Relaxed structures from a DFT study of Sb on Al's site at the Sb core of the 90° Shockley partial in AlSb (F-43m)

They can include metastable forms and reference structures, such as a clean host or a free molecule. Learned potentials proposed many of the starting structures, and made any amorphous part.

The defect in the dipole's cell (Al287Sb289), relaxed in r2SCAN:
576
Lattice="21.3824 -21.4636 0.0156 23.9224 21.4636 -0.0279 0 0 17.4789" pbc="T T T"
Sb 22.256 -18.337 0.024
Al 24.754 -17.433 0.019
Sb 24.64 -14.756 0.012
Sb 17.091 -14.737 0.018
Al 19.616 -13.84 0.018
Sb 11.964 -11.17 0.02
Sb 19.574 -11.161 0.012
Al 22.1 -10.275 0.008
Sb 22.131 -7.597 0.008
Sb 29.623 -7.621 0.001
Al 32.133 -6.759 0.023
Al 9.371 -6.66 0.018
Al 17.096 -6.688 0.001
Al 24.655 -6.7 0.003
Sb 32.191 -4.082 0.023
Sb 39.491 -4.148 0.006
Sb 9.277 -3.983 0.02
Sb 24.782 -4.021 0
Al 4.175 -3.115 0.016
Al 19.787 -3.127 0
Sb 20.156 -0.466 -0.005
Al 1.234 0.455 0.035
Sb 23.007 3.122 -0.004
Al 25.538 4.035 -0.006
Al 41.189 4.049 0.038
Al 18.12 4.081 -0.001
Sb 33.345 6.635 -0.002
Sb 18.202 6.736 0.004
Sb 25.693 6.711 -0.014
Al 20.703 7.614 -0.005
Al 35.883 7.583 -0.002
Sb 13.215 10.25 -0.015
Sb 20.728 10.28 0.004
Sb 28.268 10.278 -0.011
Al 15.719 11.114 0.028
Al 23.23 11.186 -0.009
Al 30.795 11.192 0.012
Sb 23.19 13.862 -0.006
Sb 30.769 13.874 -0.004
Al 18.189 14.657 0
Al 25.699 14.761 -0.011
Sb 25.584 17.437 -0.015
Al 20.557 18.308 -0.006
Sb 3.784 -0.45 0.098
Al 8.661 0.433 0.064
Sb 38.693 3.09 0.086
Al 33.356 3.923 0.111
Sb 15.695 13.773 0.079
Al 34.719 -3.321 0.248
Al 15.092 0.674 0.317
Sb 35.26 -0.73 0.804
Al 12.729 0.663 1.4
Sb 13.321 -3.89 2.018
Sb 37.911 -0.683 1.966
Al 13.263 -6.594 2.116
Sb 31.345 -0.499 2.122
Al 26.468 0.466 2.097
Sb 26.843 3.129 2.15
Sb 11.934 3.171 2.055
Al 29.431 3.996 2.136
Al 7.071 4.078 2.142
Al 14.377 4.15 2.144
Al 9.479 7.63 2.119
Sb 18.534 -18.321 2.238
Al 21.036 -17.413 2.222
Sb 20.885 -14.742 2.2
Sb 28.369 -14.724 2.17
Al 15.765 -13.885 2.199
Al 23.397 -13.851 2.195
Sb 15.755 -11.182 2.189
Sb 23.351 -11.177 2.19
Sb 30.831 -11.182 2.167
Al 33.349 -10.364 2.182
Al 18.297 -10.276 2.197
Al 25.859 -10.275 2.19
Al 10.697 -10.229 2.207
Sb 33.338 -7.716 2.189
Sb 18.334 -7.587 2.201
Sb 25.885 -7.603 2.186
Sb 10.709 -7.516 2.197
Al 20.878 -6.701 2.193
Al 28.397 -6.722 2.181
Sb 5.492 -3.989 2.208
Sb 21.01 -4.021 2.197
Sb 28.495 -4.044 2.178
Al 38.268 -3.326 2.211
Al 31.005 -3.176 2.202
Al 15.966 -3.066 2.159
Al 23.554 -3.113 2.18
Al 8.019 -3.036 2.243
Sb 23.907 -0.446 2.161
Al 19.036 0.443 2.215
Al 42.806 0.474 2.175
Sb 4.611 3.118 2.187
Sb 19.285 3.117 2.186
Al 37.203 3.893 2.215
Al 21.791 4.027 2.183
Sb 37.143 6.613 2.178
Sb 21.928 6.701 2.179
Sb 29.511 6.686 2.16
Sb 14.451 6.791 2.182
Al 16.963 7.606 2.189
Al 24.442 7.614 2.171
Al 32.069 7.556 2.195
Sb 16.974 10.262 2.21
Sb 24.483 10.292 2.178
Sb 32.096 10.268 2.184
Al 19.471 11.154 2.19
Al 27.004 11.192 2.173
Sb 19.433 13.821 2.199
Sb 26.98 13.875 2.175
Al 21.922 14.739 2.182
Al 29.502 14.794 2.182
Sb 21.806 17.412 2.18
Al 24.294 18.328 2.171
Sb 23.939 20.999 2.184
Al 35.838 -6.884 2.315
Sb 16.544 -0.448 2.254
Al 5.107 0.463 2.255
Sb 7.707 -0.364 2.414
Sb 34.551 3.03 2.366
Sb 35.807 -4.239 2.458
Al 33.792 0.453 2.68
Sb 12.766 -0.404 3.931
Sb 14.507 -7.517 4.337
Al 12.162 -3 4.261
Sb 27.587 -0.455 4.322
Sb 41.492 -0.462 4.294
Al 30.093 0.462 4.25
Al 38.907 0.454 4.264
Sb 15.539 3.111 4.307
Al 25.579 4.033 4.336
Al 10.739 4.118 4.266
Sb 25.704 6.715 4.349
Sb 10.723 6.774 4.292
Al 28.241 7.615 4.342
Sb 22.276 -18.332 4.403
Al 24.773 -17.429 4.395
Sb 17.074 -14.754 4.38
Sb 24.638 -14.759 4.38
Al 19.606 -13.857 4.381
Al 27.136 -13.864 4.371
Sb 11.962 -11.183 4.384
Sb 19.57 -11.178 4.376
Sb 27.082 -11.198 4.37
Al 22.097 -10.286 4.373
Al 29.586 -10.327 4.357
Al 14.49 -10.227 4.363
Sb 29.578 -7.673 4.366
Sb 22.133 -7.609 4.37
Al 32.097 -6.894 4.374
Al 17.072 -6.656 4.383
Al 24.652 -6.704 4.368
Al 9.452 -6.539 4.385
Sb 32.091 -4.257 4.365
Sb 39.489 -4.11 4.426
Sb 17.168 -3.968 4.392
Sb 24.777 -4.028 4.361
Sb 9.481 -3.808 4.392
Al 4.146 -3.124 4.38
Al 19.758 -3.106 4.378
Al 27.298 -3.127 4.358
Sb 3.782 -0.455 4.38
Sb 20.149 -0.446 4.448
Al 15.264 0.425 4.408
Al 1.259 0.464 4.366
Al 22.706 0.455 4.382
Sb 23.039 3.123 4.355
Sb 30.662 3.096 4.367
Sb 38.567 3.115 4.393
Sb 8.244 3.258 4.359
Al 18.036 4.008 4.355
Al 41.114 4.031 4.365
Sb 33.324 6.641 4.42
Sb 18.167 6.681 4.37
Al 13.217 7.641 4.364
Al 20.673 7.582 4.36
Al 35.875 7.567 4.367
Sb 13.21 10.288 4.373
Sb 20.711 10.253 4.368
Sb 28.293 10.306 4.351
Al 15.731 11.099 4.408
Al 23.213 11.172 4.361
Al 30.829 11.226 4.357
Sb 23.178 13.847 4.365
Sb 30.839 13.933 4.354
Al 18.188 14.684 4.395
Al 25.686 14.749 4.357
Sb 25.565 17.423 4.355
Al 20.55 18.333 4.358
Al 33.289 3.934 4.535
Sb 15.717 13.746 4.463
Al 34.513 -3.308 4.621
Al 8.824 0.669 4.697
Sb 34.002 -0.685 5.165
Al 11.183 0.655 5.78
Sb 31.339 -0.672 6.311
Sb 11.911 3.168 6.433
Sb 30.836 -11.183 6.54
Sb 15.773 -11.15 6.545
Al 13.258 -6.594 6.542
Sb 21.022 -4.029 6.547
Sb 13.31 -3.888 6.535
Al 30.953 -3.304 6.538
Al 23.565 -3.12 6.549
Sb 37.895 -0.507 6.502
Al 26.452 0.48 6.53
Al 42.778 0.462 6.482
Sb 19.248 3.108 6.539
Sb 26.803 3.144 6.536
Al 14.402 4.038 6.508
Al 21.764 4.014 6.52
Al 29.366 4.034 6.519
Sb 14.437 6.706 6.53
Sb 21.916 6.692 6.541
Sb 29.488 6.716 6.539
Al 9.487 7.622 6.494
Al 24.432 7.604 6.53
Sb 24.476 10.282 6.54
Al 26.997 11.181 6.534
Sb 26.968 13.86 6.537
Al 21.923 14.745 6.55
Al 29.486 14.773 6.527
Sb 21.806 17.425 6.544
Al 24.297 18.339 6.54
Sb 23.956 21.016 6.519
Sb 18.466 -18.332 6.581
Al 20.99 -17.431 6.578
Sb 20.869 -14.756 6.568
Sb 28.369 -14.717 6.572
Al 23.385 -13.866 6.565
Al 15.803 -13.838 6.563
Sb 23.337 -11.19 6.561
Al 18.313 -10.267 6.558
Al 25.846 -10.293 6.552
Al 33.344 -10.332 6.574
Al 10.696 -10.23 6.565
Sb 33.336 -7.681 6.585
Sb 18.35 -7.588 6.551
Sb 25.863 -7.624 6.555
Sb 10.707 -7.519 6.566
Al 28.376 -6.762 6.552
Al 20.89 -6.703 6.554
Sb 28.44 -4.097 6.552
Sb 5.466 -4.019 6.551
Al 38.22 -3.191 6.583
Al 7.982 -3.059 6.557
Al 15.922 -3.035 6.597
Sb 23.93 -0.457 6.555
Al 18.818 0.449 6.612
Al 4.895 0.452 6.608
Sb 4.613 3.128 6.567
Al 37.274 4.021 6.611
Al 7.08 4.088 6.574
Sb 37.195 6.705 6.555
Al 16.943 7.574 6.559
Al 32.036 7.609 6.563
Sb 16.969 10.235 6.589
Sb 32.082 10.306 6.553
Al 19.469 11.131 6.557
Sb 19.444 13.796 6.563
Al 35.84 -6.847 6.65
Sb 35.804 -4.191 6.741
Sb 7.381 -0.441 6.656
Sb 34.729 3.094 6.743
Sb 16.21 -0.365 6.766
Al 35.461 0.503 7.051
Sb 11.152 -0.428 8.293
Al 11.796 -3.024 8.622
Al 30.347 0.452 8.616
Al 39.148 0.451 8.632
Al 10.753 4.104 8.632
Al 27.128 -13.818 8.743
Sb 19.568 -11.167 8.749
Sb 27.094 -11.155 8.74
Al 14.503 -10.255 8.735
Al 22.096 -10.279 8.746
Al 29.607 -10.287 8.724
Sb 14.54 -7.563 8.705
Sb 22.128 -7.6 8.746
Sb 29.624 -7.62 8.737
Al 17.095 -6.689 8.738
Al 24.652 -6.703 8.742
Sb 39.476 -4.13 8.739
Sb 17.22 -4.014 8.731
Sb 24.778 -4.023 8.739
Al 19.784 -3.129 8.734
Al 27.305 -3.119 8.734
Sb 20.149 -0.468 8.726
Sb 27.754 -0.456 8.656
Sb 41.653 -0.467 8.701
Al 22.671 0.454 8.707
Sb 8.311 3.122 8.726
Sb 22.975 3.121 8.709
Sb 30.663 3.115 8.688
Sb 15.631 3.262 8.728
Al 25.493 4.044 8.687
Al 18.122 4.079 8.736
Sb 18.204 6.733 8.744
Sb 25.676 6.717 8.72
Sb 33.323 6.677 8.745
Sb 10.717 6.757 8.677
Al 13.223 7.6 8.714
Al 20.704 7.611 8.732
Al 28.212 7.611 8.722
Al 35.875 7.593 8.734
Sb 13.216 10.252 8.726
Sb 20.73 10.278 8.743
Sb 28.26 10.292 8.725
Al 23.231 11.186 8.73
Al 30.783 11.215 8.723
Sb 23.192 13.862 8.733
Sb 30.765 13.892 8.721
Al 18.185 14.67 8.737
Al 25.701 14.762 8.726
Sb 25.585 17.437 8.723
Al 20.547 18.314 8.732
Sb 22.255 -18.337 8.76
Al 24.754 -17.433 8.758
Sb 24.64 -14.756 8.75
Sb 17.08 -14.741 8.751
Al 19.61 -13.847 8.754
Sb 11.96 -11.163 8.758
Al 32.136 -6.758 8.762
Al 9.372 -6.657 8.751
Sb 32.192 -4.081 8.763
Sb 9.278 -3.981 8.757
Al 4.176 -3.116 8.753
Sb 3.784 -0.45 8.837
Al 8.663 0.433 8.803
Al 1.234 0.454 8.772
Sb 38.579 3.095 8.79
Al 33.256 3.98 8.845
Al 41.113 4.042 8.752
Al 15.72 11.118 8.77
Sb 15.693 13.779 8.822
Al 34.707 -3.266 8.978
Al 15.093 0.674 9.055
Sb 35.238 -0.646 9.518
Al 12.731 0.664 10.14
Sb 37.892 -0.662 10.702
Sb 13.323 -3.883 10.756
Al 26.435 0.456 10.828
Sb 11.94 3.172 10.797
Al 29.27 4.009 10.822
Sb 18.5 -18.321 10.946
Al 21.012 -17.417 10.945
Sb 20.88 -14.745 10.936
Sb 28.37 -14.723 10.91
Al 15.779 -13.874 10.937
Al 23.393 -13.855 10.932
Sb 15.759 -11.173 10.929
Sb 23.348 -11.181 10.927
Sb 30.831 -11.179 10.906
Al 33.35 -10.36 10.922
Al 18.3 -10.274 10.935
Al 25.857 -10.28 10.928
Al 10.699 -10.212 10.943
Sb 33.338 -7.711 10.93
Sb 18.333 -7.586 10.939
Sb 25.881 -7.609 10.925
Sb 10.71 -7.502 10.934
Al 20.876 -6.703 10.931
Al 28.395 -6.73 10.919
Al 13.266 -6.585 10.853
Sb 28.489 -4.054 10.918
Sb 5.493 -3.987 10.946
Sb 21.001 -4.024 10.934
Al 38.257 -3.309 10.946
Al 31.001 -3.19 10.944
Al 15.969 -3.063 10.897
Al 23.542 -3.119 10.916
Sb 23.881 -0.452 10.892
Sb 31.333 -0.515 10.872
Al 42.799 0.475 10.905
Sb 4.612 3.118 10.925
Sb 19.285 3.116 10.923
Sb 26.726 3.129 10.855
Al 21.791 4.026 10.918
Al 7.072 4.079 10.881
Al 14.383 4.149 10.886
Sb 37.154 6.641 10.913
Sb 21.925 6.699 10.919
Sb 29.489 6.696 10.897
Sb 14.453 6.791 10.922
Al 9.479 7.633 10.859
Al 16.965 7.605 10.929
Al 24.437 7.613 10.913
Al 32.023 7.645 10.884
Sb 16.976 10.261 10.949
Sb 24.483 10.292 10.918
Sb 32.076 10.335 10.905
Al 19.473 11.154 10.927
Al 27.003 11.197 10.915
Sb 19.434 13.821 10.931
Sb 26.98 13.878 10.915
Al 21.924 14.739 10.92
Al 29.503 14.796 10.919
Sb 21.804 17.413 10.914
Al 24.292 18.329 10.907
Sb 23.934 21.001 10.918
Al 35.831 -6.857 11.048
Al 8.021 -3.036 10.982
Sb 16.545 -0.445 10.991
Al 19.038 0.443 10.952
Al 5.108 0.462 10.994
Al 37.204 3.93 10.989
Sb 34.529 3.045 11.066
Sb 35.791 -4.203 11.186
Sb 7.708 -0.364 11.153
Al 33.763 0.458 11.456
Sb 12.77 -0.402 12.672
Al 12.165 -2.997 13.002
Sb 41.5 -0.463 13.031
Al 29.993 0.379 12.972
Al 38.916 0.45 13.003
Sb 30.338 3 13.011
Al 10.739 4.119 13.006
Sb 10.723 6.775 13.032
Sb 22.265 -18.332 13.128
Al 24.764 -17.43 13.126
Sb 17.078 -14.754 13.12
Sb 24.636 -14.76 13.118
Al 19.608 -13.858 13.12
Al 27.134 -13.864 13.11
Sb 19.569 -11.18 13.115
Sb 27.081 -11.198 13.109
Sb 11.991 -11.127 13.126
Al 22.094 -10.293 13.113
Al 29.585 -10.327 13.096
Al 14.516 -10.193 13.105
Sb 29.578 -7.673 13.106
Sb 22.122 -7.618 13.11
Sb 14.519 -7.491 13.077
Al 32.097 -6.891 13.116
Al 24.64 -6.722 13.107
Al 17.082 -6.643 13.123
Al 9.453 -6.534 13.127
Sb 32.096 -4.254 13.11
Sb 24.746 -4.053 13.1
Sb 39.492 -4.116 13.149
Sb 17.171 -3.958 13.132
Sb 9.483 -3.804 13.133
Al 27.261 -3.173 13.096
Al 4.147 -3.127 13.121
Al 19.759 -3.103 13.118
Sb 3.78 -0.458 13.117
Sb 27.508 -0.515 13.055
Al 15.269 0.425 13.149
Al 1.257 0.463 13.101
Al 22.699 0.454 13.123
Sb 15.548 3.111 13.05
Sb 23.023 3.123 13.101
Sb 38.591 3.112 13.136
Sb 8.244 3.258 13.098
Al 18.048 4.006 13.101
Al 25.555 4.034 13.086
Al 41.13 4.031 13.097
Sb 18.169 6.68 13.112
Sb 25.702 6.716 13.092
Sb 33.362 6.914 13.087
Al 13.217 7.641 13.103
Al 20.675 7.579 13.103
Al 28.237 7.619 13.087
Al 35.948 7.64 13.104
Sb 13.21 10.289 13.112
Sb 20.714 10.251 13.107
Sb 28.291 10.309 13.094
Al 15.729 11.106 13.141
Al 23.216 11.169 13.104
Al 30.823 11.24 13.106
Sb 23.18 13.845 13.104
Sb 30.837 13.944 13.099
Al 18.189 14.681 13.126
Al 25.687 14.749 13.098
Sb 25.565 17.423 13.093
Al 20.552 18.331 13.093
Sb 20.145 -0.444 13.189
Sb 15.714 13.755 13.19
Al 34.512 -3.287 13.367
Al 8.824 0.668 13.437
Sb 33.186 4.004 13.423
Sb 34.012 -0.664 13.94
Al 11.183 0.655 14.52
Sb 31.327 -0.658 15.04
Sb 37.951 -0.554 15.242
Al 42.786 0.461 15.222
Sb 11.911 3.167 15.173
Al 14.403 4.037 15.248
Al 9.485 7.621 15.233
Sb 18.483 -18.332 15.317
Al 21.001 -17.431 15.313
Sb 20.87 -14.755 15.31
Sb 28.367 -14.717 15.311
Al 23.386 -13.865 15.305
Al 15.817 -13.829 15.306
Sb 23.338 -11.19 15.302
Sb 30.834 -11.183 15.28
Sb 15.782 -11.141 15.286
Al 18.32 -10.263 15.3
Al 25.847 -10.293 15.292
Al 33.342 -10.332 15.313
Al 10.702 -10.22 15.313
Sb 33.335 -7.682 15.325
Sb 18.351 -7.584 15.292
Sb 25.863 -7.625 15.295
Sb 10.71 -7.511 15.309
Al 28.377 -6.763 15.294
Al 20.891 -6.703 15.295
Al 13.262 -6.588 15.285
Sb 28.442 -4.099 15.291
Sb 5.467 -4.023 15.296
Sb 21.018 -4.029 15.289
Sb 13.312 -3.882 15.277
Al 30.954 -3.293 15.277
Al 38.244 -3.226 15.324
Al 7.981 -3.06 15.298
Al 23.558 -3.123 15.292
Al 15.925 -3.032 15.34
Sb 23.917 -0.46 15.301
Al 4.892 0.452 15.346
Al 26.438 0.47 15.274
Sb 4.605 3.128 15.301
Sb 19.26 3.108 15.291
Sb 26.776 3.135 15.291
Al 21.78 4.012 15.282
Al 29.331 4.013 15.257
Al 7.074 4.086 15.31
Sb 14.437 6.705 15.269
Sb 21.919 6.691 15.286
Sb 29.508 6.7 15.265
Sb 37.215 6.71 15.299
Al 16.942 7.575 15.297
Al 24.437 7.599 15.279
Al 32.049 7.627 15.317
Sb 16.967 10.237 15.323
Sb 24.479 10.278 15.285
Sb 32.083 10.321 15.304
Al 19.469 11.129 15.294
Al 27 11.178 15.281
Sb 19.443 13.794 15.297
Sb 26.968 13.857 15.28
Al 21.924 14.743 15.287
Al 29.489 14.767 15.279
Sb 21.808 17.421 15.28
Al 24.298 18.338 15.279
Sb 23.961 21.015 15.258
Al 35.841 -6.851 15.384
Sb 7.378 -0.442 15.395
Al 18.823 0.451 15.358
Al 37.419 4.028 15.405
Sb 35.814 -4.199 15.472
Sb 16.214 -0.362 15.508
Sb 35.002 2.993 15.669
Al 35.548 0.421 15.855
Sb 11.149 -0.429 17.033
Al 30.351 0.463 17.344
Sb 14.541 -7.564 17.446
Al 11.794 -3.025 17.364
Sb 27.76 -0.454 17.392
Sb 41.675 -0.475 17.446
Al 39.175 0.438 17.378
Sb 30.724 3.118 17.396
Al 10.748 4.102 17.369
Sb 10.715 6.755 17.415
Al 27.128 -13.819 17.483
Sb 27.094 -11.156 17.48
Al 14.504 -10.256 17.475
Al 29.606 -10.288 17.465
Sb 17.222 -4.013 17.474
Al 27.309 -3.116 17.47
Al 22.679 0.457 17.46
Sb 8.306 3.121 17.463
Sb 15.63 3.262 17.469
Al 13.221 7.599 17.452
Al 28.235 7.593 17.457
